Calculated properties

Crystal  Space group  Case  Method  Remark  Result
GeSi4C5  I-4m2  -  optB88-vdW  doubtful: it includes the strain energy of another functional's geometry  formation enthalpy -0.16 eV per atom
ordered Al0.6Ga0.4Sb0.4As0.6  Cm, no. 8  -  DFT (r2SCAN)  -  static dielectric constant ε_0 12.2
In2O3  P6_3/mmc, no. 194  at 4 GPa  hybrid DFT (HSE06)  -  frequency of the lowest Γ-point optical mode (negative values denote imaginary frequencies) 69.92 cm^-1
TaAs  I4_1md, no. 109  -  DFT-LDA  -  V/N 16.8 A^3/atom
Sc4InGaN2  P-6m2  -  hybrid DFT (HSE06)  -  formation enthalpy -1.31 eV per atom
Ti3Pd  Pm-3n  -  hybrid DFT (HSE06)  -  V/N 15.9 A^3/atom
Cr2Fe  Cmcm  -  MACE-MPA-0 (machine-learned potential)  -  frequency of the lowest Γ-point optical mode (negative values denote imaginary frequencies) 112.1 cm^-1
ordered In0.25Ga0.75Te0.25Se0.5S0.25  Cm, no. 8  -  HSE06+D3(BJ)  -  CBM effective mass 0.19 mₑ
MoAl  Cmmm  -  DFT-LDA  -  N(E) within ~0.2 eV of E_F 0.564 states/eV per atom; ⟨v_F⟩ 6.730 10⁵ m/s
Cd2PdRb2Cl8  C2/m, no. 12  -  r²SCAN+D3(BJ)-ATM  -  calculated band gap 2.10 eV
AuIrTe2  R-3m  -  PET-OMat-S (machine-learned potential)  -  Hill shear modulus 24.53 GPa; aggregate Young's modulus Y (VRH) 66.67 GPa; C11 107.9 GPa; C12 46.09 GPa; C13 56.54 GPa; C33 214.4 GPa
Cs2TeCl4Br2  I4/mmm  -  DFT (PBEsol)  -  average electronic part of the relative permittivity 3.655; static refractive index n(0) averaged over directions 1.912; Δn (n_e − n_o) 0.098
Sn3P4  P-43m, no. 215  lattice fixed to that of Ge3P4  DFT-LDA  -  N(E) within ~0.2 eV of E_F 0.048 states/eV per atom
W3Ti2Ta  P4/mmm, no. 123  -  DFT (PBEsol)  -  frequency of the lowest Γ-point optical mode (negative values denote imaginary frequencies) 61.96 cm^-1; ab-plane electron-phonon resistivity at 300 K 17.98 μΩ cm; c-axis ρ_e-ph at 300 K 21.75 μΩ cm; total EPC strength λ 1.006; electron mean free path (EMFP) at 300 K 3.074 nm
Mo2ZrS8  C2/m, no. 12  -  HSE06+D3(BJ)  -  frequency of the lowest Γ-point optical mode (negative values denote imaginary frequencies) 39.56 cm^-1
SnIn2BeAs2P2  C2, no. 5  at 2 GPa  HISS+SOC  -  calculated lowest direct bandgap 1.762 eV